Calculated properties

IrWO4 (space group I4_1md) by vdW-DF-C09 => magnetic moment 0.0 μB per atom
Mn2CuGe (space group P4/mmm) by HSEsol (remark: doubtful: it relaxed to a cell whose proportions differ from the given one's by over 8%) => volume 15 Å³ per atom
CdAlSbSe (space group R3m) by SevenNet-l3i5 (machine-learned potential) => formation energy -0.4 eV per atom
Ba2WAlO6 (space group Fm-3m) by HSE06 => volume 12 Å³ per atom
Li2HgSiS2Se2 (space group C2) by PBEsol => volume 22 Å³ per atom
Ba5SSe4 (space group Immm), +0.8% uniaxial strain along [010] by r2SCAN => longest distance from S to its first shell of neighbours 3.330 Å, mean transverse strain -0.110 %
ordered Sr0.5Ca0.5SnO3 (space group Amm2) by MACE-MPA-0 (machine-learned potential) => shear modulus (Hill average) 63.43 GPa, Young's modulus (Hill average) 162.1 GPa, highest zone-centre vibration of the computed cell 657.4 cm⁻¹, energy of mixing from CaSnO3 and SrSnO3 in the Cmcm structure 6.209 meV/atom, Poisson's ratio (Hill average) 0.278, longitudinal speed of sound in a polycrystal 5.959 km/s
PSN (space group P4/mmm) by r2SCAN (remark: doubtful) => electron effective mass 0.47 electron masses
Ba4SbI2Cl3 (space group Cm) by PBEsol => hole mass (harmonic mean over directions) 0.587 m_e, highest zone-centre vibration of the computed cell 152.7 cm⁻¹
Au2SnS2Se (space group Cmc2_1) by r2SCAN+rVV10 => volume 26 Å³ per atom
indium monobismuthide (space group P4/nmm) by HSEsol => density of states within about 0.2 eV of the Fermi level 0.203 states/eV per atom, mean Fermi velocity 7.445 10⁵ m/s
Al2Ga2N3As (space group Cm) by PBEsol => volume 13 Å³ per atom
CoPtNiSi3 (space group R3m) by r2SCAN (remark: without LO-TO splitting) => highest zone-center phonon 380 cm⁻¹
ScInAlN3 (space group P3m1), under uniaxial strain of -2.25% in the [1-100] direction by WC => theoretical smallest direct gap 2.001 eV
CaIrSn (space group P4/nmm), +1.5% equibiaxial strain in (001) by PET-OMat-S (machine-learned potential) => lowest optical phonon at the zone centre (negative if imaginary) 76.18 cm⁻¹
Na3BiSb2Te6 (space group C2/m) by r2SCAN => formation energy -0.6 eV per atom